DFT results

| crystal | symmetry | system | method | result |
|---|---|---|---|---|
| AgAs2 | P21/c | Cu substituting for Ag, 1 in 8 | DFT-r2SCAN | lattice parameter a 6.382 Å; unit-cell edge length b 5.448 Å; c-axis length 8.395 Å; mean dopant-site bond length (CN = 5) 2.561 Å; change in average atomic volume -1.881 % |
| ordered In0.5Ga0.5As | - | (110)-cut slab, thickness ≈ 8 Å, P substituted for the outermost As | DFT-r2SCAN | electron affinity 4.0 eV |